Q: What does HSE06+SOC give for hole transport in ilmenite-type TlSbO3?
A: The 900 K Seebeck coefficient when doped to 1e+18 carriers per cubic centimeter is 612 μV K⁻¹, the 900 K Seebeck coefficient when doped to 1e+19 carriers per cubic centimeter is 415 μV K⁻¹, the 900 K Seebeck coefficient when doped to 1e+20 carriers per cubic centimeter is 228 μV K⁻¹ and the 900 K Seebeck coefficient when doped to 1e+21 carriers per cubic centimeter is 104 μV K⁻¹.

Task: estimate the r2SCAN+SOC result for hole transport in In3AsP2 (Cc, #9) (remark: The undoped crystal's own electrons and holes change the coefficient by 10 μV/K or more up to 10¹⁸ per cm³ at 900 K, and the second set's often at heavier doping and lower temperature too. Those values hang on the gap, and on giving electrons and holes the same relaxation time. r2SCAN usually makes a gap too narrow. HSE06 gives these bands a gap of 1.02 eV).
Answer: 900 K Seebeck coefficient when doped to 1e+18 carriers per cubic centimeter 458 μV K⁻¹, 900 K Seebeck coefficient when doped to 1e+19 carriers per cubic centimeter 468 μV K⁻¹, 900 K Seebeck coefficient when doped to 1e+20 carriers per cubic centimeter 279 μV K⁻¹ and 900 K Seebeck coefficient when doped to 1e+21 carriers per cubic centimeter 115 μV K⁻¹

Task: estimate the HSE06+SOC result for electrons in the conduction band of iridium(III) bromide (C2/m, #12).
Answer: 900 K Seebeck coefficient when doped to 1e+18 carriers per cubic centimeter -817 μV K⁻¹, 900 K Seebeck coefficient when doped to 1e+19 carriers per cubic centimeter -619 μV K⁻¹, 900 K Seebeck coefficient when doped to 1e+20 carriers per cubic centimeter -421 μV K⁻¹ and 900 K Seebeck coefficient when doped to 1e+21 carriers per cubic centimeter -226 μV K⁻¹

Task: estimate the HSE06+SOC result for electrons in the conduction band of yttrium dititanate (C2/m, #12) (remark: The electrons are so heavy that they may hop rather than move in bands, which the calculation assumes).
Answer: 900 K Seebeck coefficient when doped to 1e+18 carriers per cubic centimeter -881 μV K⁻¹, 900 K Seebeck coefficient when doped to 1e+19 carriers per cubic centimeter -683 μV K⁻¹, 900 K Seebeck coefficient when doped to 1e+20 carriers per cubic centimeter -484 μV K⁻¹ and 900 K Seebeck coefficient when doped to 1e+21 carriers per cubic centimeter -284 μV K⁻¹

Task: estimate the HSE06+SOC result for hole transport in BaAgRhF6 (P312, #149) (remark: The holes are so heavy that they may hop rather than move in bands, which the calculation assumes).
Answer: 900 K Seebeck coefficient when doped to 1e+18 carriers per cubic centimeter 896 μV K⁻¹, 900 K Seebeck coefficient when doped to 1e+19 carriers per cubic centimeter 698 μV K⁻¹, 900 K Seebeck coefficient when doped to 1e+20 carriers per cubic centimeter 499 μV K⁻¹ and 900 K Seebeck coefficient when doped to 1e+21 carriers per cubic centimeter 300 μV K⁻¹

Q: What does r2SCAN+SOC give for electrons in the conduction band of CaB2S3O13 (P2_1/m, #11)?
A: The 900 K Seebeck coefficient when doped to 1e+18 carriers per cubic centimeter is -590 μV K⁻¹, the 900 K Seebeck coefficient when doped to 1e+19 carriers per cubic centimeter is -393 μV K⁻¹, the 900 K Seebeck coefficient when doped to 1e+20 carriers per cubic centimeter is -206 μV K⁻¹ and the 900 K Seebeck coefficient when doped to 1e+21 carriers per cubic centimeter is -82 μV K⁻¹.

Q: What does r2SCAN+SOC give for hole transport in LuY7O12 (I2_12_12_1, #24) (remark: The holes are so heavy that they may hop rather than move in bands, which the calculation assumes)?
A: The 900 K Seebeck coefficient when doped to 1e+18 carriers per cubic centimeter is 808 μV K⁻¹, the 900 K Seebeck coefficient when doped to 1e+19 carriers per cubic centimeter is 609 μV K⁻¹, the 900 K Seebeck coefficient when doped to 1e+20 carriers per cubic centimeter is 411 μV K⁻¹ and the 900 K Seebeck coefficient when doped to 1e+21 carriers per cubic centimeter is 216 μV K⁻¹.

Task: estimate the HSE06+SOC result for electrons in the conduction band of CaLaCuSe2S (Cmcm, #63).
Answer: 900 K Seebeck coefficient when doped to 1e+18 carriers per cubic centimeter -594 μV K⁻¹, 900 K Seebeck coefficient when doped to 1e+19 carriers per cubic centimeter -397 μV K⁻¹, 900 K Seebeck coefficient when doped to 1e+20 carriers per cubic centimeter -207 μV K⁻¹ and 900 K Seebeck coefficient when doped to 1e+21 carriers per cubic centimeter -66 μV K⁻¹

Task: estimate the r2SCAN+SOC result for electrons in the conduction band of ZnAl2Se3S (P1, #1).
Answer: 900 K Seebeck coefficient when doped to 1e+18 carriers per cubic centimeter -504 μV K⁻¹, 900 K Seebeck coefficient when doped to 1e+19 carriers per cubic centimeter -314 μV K⁻¹ and 900 K Seebeck coefficient when doped to 1e+20 carriers per cubic centimeter -175 μV K⁻¹

Task: estimate the r2SCAN+SOC result for electrons in the conduction band of SrAg2Si2 (I4/mmm, #139) (remark: The undoped crystal's own electrons and holes change the coefficient by 10 μV/K or more up to 10²¹ per cm³ at 300 K, up to 10²¹ at 600 K and up to 10²¹ at 900 K, and the second set's often at heavier doping and lower temperature too. Those values, of which some even have their sign reversed, hang on the overlap, and on giving electrons and holes the same relaxation time. r2SCAN can close a real gap).
Answer: 900 K Seebeck coefficient when doped to 1e+18 carriers per cubic centimeter 1 μV K⁻¹, 900 K Seebeck coefficient when doped to 1e+19 carriers per cubic centimeter 1 μV K⁻¹, 900 K Seebeck coefficient when doped to 1e+20 carriers per cubic centimeter 1 μV K⁻¹ and 900 K Seebeck coefficient when doped to 1e+21 carriers per cubic centimeter 2 μV K⁻¹

Q: What does r2SCAN+SOC give for electrons in the conduction band of magnesium heptaboride (Imma, #74)?
A: The 900 K Seebeck coefficient when doped to 1e+18 carriers per cubic centimeter is -690 μV K⁻¹, the 900 K Seebeck coefficient when doped to 1e+19 carriers per cubic centimeter is -492 μV K⁻¹, the 900 K Seebeck coefficient when doped to 1e+20 carriers per cubic centimeter is -294 μV K⁻¹ and the 900 K Seebeck coefficient when doped to 1e+21 carriers per cubic centimeter is -102 μV K⁻¹.

Q: What does HSE06 give for holes in DyNiBi (F-43m)?
A: The 900 K Seebeck coefficient when doped to 1e+18 carriers per cubic centimeter is 44 μV K⁻¹, the 900 K Seebeck coefficient when doped to 1e+19 carriers per cubic centimeter is 102 μV K⁻¹, the 900 K Seebeck coefficient when doped to 1e+20 carriers per cubic centimeter is 177 μV K⁻¹ and the 900 K Seebeck coefficient when doped to 1e+21 carriers per cubic centimeter is 64 μV K⁻¹.